Computed values

Formula  Space group  Case  Functional  Remark  Result
amorphous InGaZnO<sub>4</sub> quenched at 270 K/ps  -  O atom (bonded to 1 In, 1 Ga and 1 Zn at 1.80 to 2.07 Å), defect-free quenched configuration #7  HSE06 on r2SCAN geometries  such values missed their lab check; a learned potential made the glass  oxygen-17 quadrupolar coupling C_Q 5.15 MHz
decomposition of surface-bound Ir(CH<sub>2</sub>CHCH<sub>2</sub>)<sub>2</sub> to surface-bound Ir(CH<sub>2</sub>CHCH<sub>2</sub>)(CH<sub>2</sub>CCH<sub>2</sub>) and hydrogen adatom on Ir(211)  -  -  r2SCAN+rVV10//rev-vdW-DF2  the same calculation in rev-vdW-DF2 missed its lab check  activation barrier relative to the adsorbed reactant 0.57 eV
gaseous triisopropylaluminium (Al(iPr)3)  -  Al atom (bonded to 3 C), in the isolated-molecule limit  r2SCAN+rVV10  -  distance from Al to its nearest bonded C neighbour 1.97 Å; maximum Al–C bond length 1.98 Å
gas-phase reaction AlH2Me → AlH + CH4  -  -  PBE0-D3(BJ)  not checked against measurements  enthalpy of reaction at 298 K 115.6 kJ/mol; reaction entropy at 298 K and 1 bar 111 J/(mol K)
Y–Ti co-doped polar o-phase ZrO<sub>2</sub> (Pca2_1) with Y on 12.5% and Ti on 6.25% of cation sites, compensated by vacancies on 3.12% of O sites  -  zero stress, single Zr<sub>26</sub>Y<sub>4</sub>Ti<sub>2</sub>O<sub>62</sub> SQS, homogeneous polarization switching via Pbcm, O ions crossing the cation planes  r2SCAN+rVV10  the polar phase is strongly distorted  volume per cation site at the transition state 34.06 Å3; theoretical band gap E<sub>g</sub> (at the transition state) 3.4 eV
cubic Y2O3  Ia-3  vanadium (V, which isn't a vacancy) on Y's site, on the 24d site with 6 O neighbours at a mean 2.28 Å, with the pure elements as reservoirs  HSE06 hybrid DFT  a hybrid suits this metal reservoir poorly; not checked against measurements  defect formation energy with E<sub>F</sub> halfway between the VBM and CBM 3.29 eV; ground-state defect charge for E<sub>F</sub> − E<sub>V</sub> = E<sub>g</sub>/2 0.00 e; ΔE<sub>f</sub>(q = +2) with the Fermi energy at the VBM -1.36 eV; ΔE<sub>f</sub>(q = +1) with the Fermi energy at the VBM 0.64 eV; ΔE<sub>f</sub>(q = 0) with the Fermi energy at the VBM 3.29 eV; ΔE<sub>f</sub>(q = -1) with the Fermi energy at the VBM 7.58 eV
CHCHCHCHCCHCHCH* dissociation into CHCHCHCHC* and CHCHCH* on the Al-terminated θ-CuAl<sub>2</sub>(001) surface  -  -  rev-vdW-DF2  not checked against measurements  reaction energy with each species adsorbed separately -0.10 eV
hydroxylated α-cristobalite SiO<sub>2</sub>(101) with 4.9 single silanols per nm²  -  reaction OH* + CF3COOH → O2CCF3* + H2O (surface group's replacement), 1.63 nm² slab cell  r2SCAN+rVV10  not checked against measurements; a higher saddle may lie on the way; the saddle covers only a later part of the step  activation barrier from the adsorbed state 1.06 eV; E<sub>TS</sub> relative to separated reactants 0.14 eV; barrier for the back reaction of the adsorbed products 0.64 eV
gas-phase ion-pair formation e⁻ + W(SiMe3)F5 → WF5⁻ + SiMe3⁺ + e⁻  -  -  PBE0-D3(BJ)//ωB97X-D3(BJ)  not checked against measurements  thermochemical onset at 0 K 5.89 eV
amorphous HfO<sub>2</sub> network  -  reaction Hf-O + CH3OH → Hf-OCH3 + H-O of one molecule with one Hf-O bond, for a single typical 2.17 Å bond, target Hf 7-fold coordinated by O, leaving O 4-fold by Hf at 101°, 106° and 130° to the bond  PBE0-D3(BJ) on r2SCAN+rVV10 geometries  barely checked against measurements; a learned potential made the glass; probably about 0.2 eV too low, to judge by coupled cluster on molecules; the search is unsure in glasses with a metal; the attacked bond doesn't fully break; a higher saddle may lie on the way  energy of the transition state with respect to the separated reactants (free molecule and glass) 3.25 eV
NH<sub>2</sub>⁻ formation from ZrCl(NH<sub>2</sub>)<sub>2</sub> by gas-phase DEA with loss of neutral ZrCl(NH<sub>2</sub>)  -  -  B2GP-PLYP-D3(BJ)//ωB97X-D3(BJ)  not checked against measurements; a ground state's spin is unsure  thermochemical onset at 0 K 3.94 eV
clean Mo(110)  -  reaction TaCl5 → TaCl4* + Cl* (dissociative adsorption), 1.12 nm² slab cell  rev-vdW-DF2//r2SCAN+rVV10  not checked against measurements; other bonds change too  energy of the product relative to the separated reactants -4.91 eV
amorphous hydrogenated silicon carbonitride (a-SiCN:H) containing 39 at.% hydrogen (Si<sub>36</sub>N<sub>22</sub>C<sub>28</sub>H<sub>54</sub> model)  -  reaction Si-N + HCl → Si-Cl + H-N of one molecule with one Si-N bond, at one 1.79 Å bond picked for a low product and as typical, with the attacked Si bonded to 4 N, and the leaving N to 3 Si at angles of 112° and 127° to the bond  rev-vdW-DF2 on r2SCAN+rVV10 geometries  barely checked against measurements; the glass is a bond-switching model; probably about 0.2 eV too low, to judge by coupled cluster on molecules; the highest of 3 saddles; a higher saddle may lie on the way  energy of the transition state with respect to the separated reactants (free molecule and glass) 0.47 eV; activation energy relative to the molecule's lowest-energy state next to the bond 0.80 eV
neutral aqueous hydrolysis of SiH<sub>3</sub>–SnH<sub>3</sub> (a cluster mimicking SiGeSn) at the Si–Sn bond  -  +3 explicit H2O, pure H2O, direct, no adduct  ωB97M-V/C-PCM//B3LYP-D4  this method missed its lab check  overall free-energy barrier ΔG‡ (25 °C, largest climb from the reactants or any earlier minimum) 77.9 kJ/mol; log10 k (Eyring, per bond, k in s⁻¹, 25 °C, pure water) -0.9
model ruthenium native oxide, disordered RuO<sub>2</sub> on Ru(0001), OH density 3.8 per nm²  -  reaction BuSH → SBu* + H* (by S-H scission; BuSH = butanethiol), lateral cell area: 1.57 nm²  r2SCAN+rVV10  one patch of a glass that a learned potential made  net Bader charge of the reacting Ru atom at the TS 1.20 e; net Bader charge of the reacting O atom at the TS -0.96 e; net Bader charge of the reacting S atom at the TS -0.17 e; net Bader charge of the reacting H atom at the TS 0.32 e
neodymium-doped wurtzite GaN (8.33% of cation sites)  -  zero stress, one Ga<sub>44</sub>Nd<sub>4</sub>N<sub>48</sub> special quasirandom structure (SQS)  DFT-LDA  not checked against measurements  ε<sub>⊥</sub>(0) relative to c at fixed strain 10.76; clamped static relative permittivity along the c axis 12.13
N in place of one Si atom 5.1 Å below the Si-terminated C49-TiSi2(021) surface  -  axes a < c < b, N relaxes off the site  rev-vdW-DF2  this method missed its lab check on pure metals; the real surface would probably be partly covered by its own adatoms  formation energy of substitutional N at the Si site relative to NH<sub>3</sub>(g) − 3/2 H<sub>2</sub>(g) and Si(s) 2.72 eV
pair of neutral Br atoms in vacuum  -  most stable electronic state found, E = 0 for the dissociated atoms  scalar-relativistic r2SCAN  not checked against measurements  two-body interaction energy at 1.3 Å separation 43.38 eV; two-body interaction energy at 1.4 Å separation 27.38 eV; two-body interaction energy at 1.5 Å separation 16.65 eV; two-body interaction energy at 1.6 Å separation 9.519 eV; two-body interaction energy at 1.8 Å separation 1.796 eV; two-body interaction energy at 2 Å separation -1.273 eV
(10-12)[1-210] symmetric tilt grain boundary of hcp Ti  -  -  PBEsol + Landauer transport  the same calculation in r2SCAN missed its lab check  resistance–area product (RA) 0.891 fΩ m²; mean electron reflection probability 37.4 %; Landauer G/A 0.4197 ×10¹⁵ S/m²
hydroxylated α-Al2O3(0001), with 15.3 bridging OH per nm²  -  surface Al atom (bonded to 5 O; 1.4 Å below the adsorbate-free surface's top heavy atom) beside the adsorbed product of the step OH* + EtSH → SEt* + H2O, coverage 0.73 per nm²  r2SCAN+rVV10  the product may have lower forms  distance from Al to its nearest bonded O neighbour 1.79 Å; maximum Al–O bond length 1.93 Å
tetragonal (P4mm) PbTiO<sub>3</sub>(001) sandwiched between SrO-terminated SrRuO<sub>3</sub>(001) electrodes under short-circuit conditions  -  9 cation planes thick, ending in TiO2, cubic perovskite SrRuO3 strained to fit the film, abrupt single-domain model, polarity named as it started  LDA on r2SCAN+rVV10 geometries  not checked against measurements; the film is so thin that its interfaces distort its middle; the film lost most of its polarization as it relaxed; sensitive to spin  out-of-plane electric field E<sub>film</sub> (negative if opposed to the polarization P) -0.2 MV/cm
aqueous cleavage of the Si-O bond of Si(C2H5)(OH)2-OSiH3 (a cluster model of a low-k film or a silane's monolayer) by HF with H3O⁺  -  associative route in 1 M pre-associated etchant with 3 extra explicit solvent waters  ωB97M-V/SMD//B3LYP-D4  this method missed its lab check; the change with temperature is unreliable  overall free-energy barrier ΔG‡ (80 °C, largest climb from the reactants or any earlier minimum) 74.5 kJ/mol; decadic logarithm of the Eyring–Polanyi rate per bond in s⁻¹ at 80 °C with the pre-formed etchant complex at 1 mol dm⁻³ 1.8
gaseous WOF4(OMe2)⁻  -  doublet, anion of: (dimethyl ether)tetrafluorooxotungsten  ωB97X-D3(BJ)  -  ∠(F–W–O)_max 104 °; O-W-O bond angle 178 °
interstitial F in a stack of amorphous HfO<sub>2</sub> between TiN(001) electrodes with 5.2 extra O per nm²  -  separation of 2.5 Å from the electrode's top atomic plane facing interface 1, areal concentration 8.6×10¹³ cm⁻²  DFT (PBEsol)  one site in one model; includes a wider rearrangement of the stack; only its sign was checked against measurements  change in n-type Schottky barrier height, ΔSBH_n (positive with rising EWF) 0.03 eV
wurtzite Al<sub>0.75</sub>Sc<sub>0.25</sub>N alloyed with Zn at 8.33% of the metal sites and O at 8.33% of the non-metal sites  -  zero pressure, single Al<sub>32</sub>Sc<sub>12</sub>Zn<sub>4</sub>N<sub>44</sub>O<sub>4</sub> SQS realization, uniform (no nucleation or domain walls) switching through the layered hexagonal structure  DFT-LDA  the same calculation in r2SCAN+rVV10 missed its lab check; real films switch at far lower fields  homogeneous-switching coercive field from the path's steepest slope, forward 13.6 MV/cm; intrinsic coercive field for backward switching, from the steepest slope of the energy path 12.6 MV/cm
second TS of F⁻-induced Ti–O bond scission in aqueous Ti(OH)<sub>3</sub>-OTi(OH)<sub>3</sub> (a molecular model of TiO<sub>2</sub>)  -  3 further explicit waters, etchant at 1 mol/L, a path on which the metal first binds the new group; at this point: Ti-O breaks  ωB97M-V/SMD//B3LYP-D4  -  bond order (Wiberg) of the Ti–O linkage to the departing fragment 0.08; intrinsic atomic orbital (IAO) charge on the Ti center 1.54 e; charge of the departing O atom in the intrinsic atomic orbital basis -0.76 e
scission of surface-bound CH<sub>2</sub>C(O)CHC(CH)O into surface-bound CH<sub>2</sub>C(O)CHCO and CH on Rh(111)  -  -  harmonic transition-state theory on r2SCAN+rVV10//rev-vdW-DF2  the same calculation in rev-vdW-DF2 missed its lab check on barriers; the slab's lower magnetic state isn't used  log10 k<sub>fwd</sub> (s⁻¹) at 200 °C 7.8; log10 k<sub>fwd</sub> (s⁻¹) at 300 °C 8.7; log10 k<sub>fwd</sub> (s⁻¹) at 400 °C 9.4; log₁₀(k_−1/s⁻¹), reverse step, per site with θ = 1 for each reacting adsorbate, T = 300 °C 1.2
4-atom bismuth nucleus on the clean AlN(10-10) surface  -  unreacted with the surface  r2SCAN+rVV10  this method missed its lab check  energy of the heaped or upright form less the flat-lying form 0.96 eV
gas-phase reaction TaF4(NiPr2) → TaF4(NHiPr) + propene  -  -  ωB97M-V//PBE0-D3(BJ)  not checked against measurements  one-step enthalpic barrier at 298 K 245.7 kJ/mol; activation Gibbs energy ΔG‡ at 298 K and 1 bar for a single step 241 kJ/mol; activation Gibbs energy ΔG‡ at 500 K and 1 bar for a single step 239 kJ/mol; activation Gibbs energy ΔG‡ at 700 K and 1 bar for a single step 237 kJ/mol
change from six-coordinate octahedral [GaF<sub>3</sub>(OH)(H<sub>2</sub>O)<sub>2</sub>]⁻ to five-coordinate trigonal bipyramidal [GaF<sub>3</sub>(OH)(H<sub>2</sub>O)]⁻ in water (both spin singlets)  -  water in the balanced reaction taken as liquid  ωB97M-V/SMD//B3LYP-D4 with no outer waters  not checked against measurements  standard Gibbs free energy change at 25 °C -22.3 kJ/mol
zero-bias MIM junction of FE Hf<sub>0.5</sub>Zr<sub>0.5</sub>O<sub>2</sub>(111) (Pca2_1) with Ru(0001) on both sides  -  single-domain ordered-alloy slab with 10 cation planes, hexagonal close-packed ruthenium strained to match it, abrupt contacts, P = 0 for cubic fluorite  PBEsol on r2SCAN+rVV10 geometries  the same calculation in r2SCAN+rVV10 missed its lab check; includes any change in the interface's bonding  Δφ<sub>Bn</sub> on switching P from pointing toward the electrode to pointing away from it -0.20 eV
N_O defect in a-In-Ga-Zn-O with a cation ratio of In:Ga:Zn = 3:2:1  -  O site originally coordinated by two Ga (1.86, 1.95 Å) and one In (2.15 Å), Fermi level at the CBM, referenced to ½N<sub>2</sub> and ½O<sub>2</sub>  DD-PBE0  a learned potential made the glass; not checked against measurements, and a related check on crystals missed; a single hole may be bound too weakly; one site in one model  formation energy in charge state 0 4.36 eV